{"formula": "monoclinic Cd4STeSe2", "sg": "Pm, No. 6", "xc": "PBE0", "remark": "doubtful: it includes the strain energy of another functional's geometry", "mixing enthalpy with respect to Pmm2 Cd4SSe3 and Pmm2 Cd4STe3 [meV per atom]": 7.766}